Simulation summary

According to vdW-DF3-opt2, Co2Cu2In2BiSb (Pm) has an electronic DOS in a window of about ±0.4 eV centered on the Fermi energy of 0.616 states/eV per atom and a mixing enthalpy with respect to Pmn21 CoCuInBi and Pmn21 CoCuInSb of 6.893 meV atom⁻¹.

At the WC level, the (11-20) surface of Y2InP (R-3m) (5.8 Å film) shows an electronic DOS in a window of about ±0.2 eV centered on the Fermi energy of 0.894 states/eV per atom.